Simulation summary

Within transition-state theory on ωB97M-V//r2SCAN+rVV10, the reaction [C2H2N3]* + HfCp(NMe2)3 → NMe2* + [C2H2N3]Hf(C5H5)(NMe2)2 (HfCp(NMe2)3 = (cyclopentadienyl)tris(dimethylamido)hafnium) at a full inhibitor layer of 1,2,4-triazole (bound by triazole + OH* → C2H2N3* + H2O; 3.4 per nm²), less one molecule per cell, on amorphous SiO2 with 4.1 OH per nm² (1.45 nm² cell, gas at 10 Pa) (remark: not checked against measurements; a higher saddle may lie on the way; an unconfirmed saddle; one patch of a glass that a learned potential made; the by-product is still bonded; the slab has a lower form; with estimated vibrations) is found to have a log10 of the site-normalized net reaction rate in s⁻¹ at 150 °C, with competing channels neglected of 0.2, a log10 of the site-normalized net reaction rate in s⁻¹ at 250 °C, with competing channels neglected of -0.6 and a log10 of the site-normalized net reaction rate in s⁻¹ at 350 °C, with competing channels neglected of -1.2. Within transition-state theory on HSE06-D3(BJ)//r2SCAN+rVV10, the reaction Si3H8 → SiH(SiH3)2* + H* on a-Al$_{2}$O$_{3}$ slab with 7.2 surface OH per nm² (in-plane cell area 1.11 nm², pressure of the gas 10 Pa) (remark: r2SCAN+rVV10 missed its lab check on sticking probabilities; a higher saddle may lie on the way; a product has no bond to the surface, and might desorb; includes a surface proton's move; one patch of a glass that a learned potential made; the product can fall back, so it assumes a further step that takes 1 s; the slab has a lower form; with estimated vibrations) is found to have a log10 of the site-normalized net reaction rate in s⁻¹ at 150 °C, with competing channels neglected of -11.8, a log10 of the site-normalized net reaction rate in s⁻¹ at 250 °C, with competing channels neglected of -12.4, a log10 of the site-normalized net reaction rate in s⁻¹ at 350 °C, with competing channels neglected of -12.8 and a log10 of the site-normalized net reaction rate in s⁻¹ at 450 °C, with competing channels neglected of -13.0. The reaction Hhfac → hfac* + H* (by O-H scission, opening one of the surface's Si-N bonds; Hhfac = hexafluoroacetylacetone (enol)) on amorphous Si3N4 with 4.3 NH2 and 4.3 NH per nm² (1.16 nm² cell, gas at 10 Pa) was studied in transition-state theory on HSE06-D3(BJ)//r2SCAN+rVV10 (remark: r2SCAN+rVV10 missed its lab check on sticking probabilities; its edge-sharing tetrahedra may be unusually reactive; one patch of a glass that a learned potential made; the product can fall back, so it assumes a further step that takes 1 s; the slab has a lower form; with estimated vibrations), where its log10 of the site-normalized net reaction rate in s⁻¹ at 150 °C, with competing channels neglected equals -5.7, its log10 of the site-normalized net reaction rate in s⁻¹ at 250 °C, with competing channels neglected equals -7.3, its log10 of the site-normalized net reaction rate in s⁻¹ at 350 °C, with competing channels neglected equals -8.3 and its log10 of the site-normalized net reaction rate in s⁻¹ at 450 °C, with competing channels neglected equals -9.1. The reaction Ru(tmm)(CO)3 → C7H5O3Ru* + H* (by C-H scission; Ru(tmm)(CO)3 = tricarbonyl(trimethylenemethane)ruthenium) at a full inhibitor layer of acetylacetone (enol) (bound by Hacac → C5H7O2* + ½ H2; 2.5 per nm²), less one molecule per cell, on clean Ru(0001) surface (in-plane cell area 1.57 nm², pressure of the gas 10 Pa) was studied in transition-state theory on rev-vdW-DF2//r2SCAN+rVV10 (remark: not checked against measurements; from a constrained structure, not a true saddle; the rate leaves out the wait in a deeper state, so may be far too fast; the top may be a constrained point on the way into the layer; with estimated vibrations), where its log10 of the site-normalized net reaction rate in s⁻¹ at 150 °C, with competing channels neglected equals 3.0, its log10 of the site-normalized net reaction rate in s⁻¹ at 250 °C, with competing channels neglected equals 2.3 and its log10 of the site-normalized net reaction rate in s⁻¹ at 350 °C, with competing channels neglected equals 1.8. Within transition-state theory on rev-vdW-DF2//r2SCAN+rVV10, the reaction O-H* + Hf(MeCp)2Me(OMe) → O-Hf(MeCp)2Me* + MeOH (Hf(MeCp)2Me(OMe) = methoxo(methyl)bis(methylcyclopentadienyl)hafnium) at a full inhibitor layer of bis(dimethylamino)dimethylsilane (bound by SiMe2(NMe2)2 + H* → SiC4H12N* + C2H7N; 1.7 per nm²) on a-HfO$_{2}$ slab with 6.7 surface OH per nm² (in-plane cell area 1.19 nm², pressure of the gas 10 Pa) (remark: not checked against measurements; a product has no bond to the surface, and might desorb; a surface atom is drawn up, over an unknown barrier; from a constrained structure, not a true saddle; one patch of a glass that a learned potential made; with estimated vibrations) is found to have a log10 of the site-normalized net reaction rate in s⁻¹ at 150 °C, with competing channels neglected of -21.5, a log10 of the site-normalized net reaction rate in s⁻¹ at 250 °C, with competing channels neglected of -18.2 and a log10 of the site-normalized net reaction rate in s⁻¹ at 350 °C, with competing channels neglected of -15.9. Within transition-state theory on rev-vdW-DF2//r2SCAN+rVV10, the reaction C2H5S* → C2H5* + S* at a full inhibitor layer of ethanethiol (bound by EtSH → C2H5S* + ½ H2; 6.1 per nm²) on bare W(110) (1.48 nm² cell) (remark: r2SCAN+rVV10 missed its lab check on layers' densities and losses; other bonds change too; the loss may only thin the layer; the product can fall back, so it assumes a further step that takes 1 s; the products may lie far above their lowest places) is found to have a log10 of the site-normalized net reaction rate in s⁻¹ at 150 °C, with competing channels neglected of 3.2, a log10 of the site-normalized net reaction rate in s⁻¹ at 250 °C, with competing channels neglected of 2.6, a log10 of the site-normalized net reaction rate in s⁻¹ at 350 °C, with competing channels neglected of 2.2 and a log10 of the site-normalized net reaction rate in s⁻¹ at 450 °C, with competing channels neglected of 1.9. The reaction SiMe2(C2H4CF3)(NMe2) → SiMe2(C2H4CF3)* + NMe2* (SiMe2(C2H4CF3)(NMe2) = (dimethylamino)dimethyl(3,3,3-trifluoropropyl)silane) on clean Cu(111) surface (in-plane cell area 0.88 nm², pressure of the gas 10 Pa) was studied in transition-state theory on r2SCAN+rVV10 (remark: this method missed its lab check on sticking probabilities; crowded by its periodic images; the product can fall back, so it assumes a further step that takes 1 s; with estimated vibrations), where its log10 of the site-normalized net reaction rate in s⁻¹ at 150 °C, with competing channels neglected equals -9.6, its log10 of the site-normalized net reaction rate in s⁻¹ at 250 °C, with competing channels neglected equals -8.9, its log10 of the site-normalized net reaction rate in s⁻¹ at 350 °C, with competing channels neglected equals -9.8 and its log10 of the site-normalized net reaction rate in s⁻¹ at 450 °C, with competing channels neglected equals -10.5.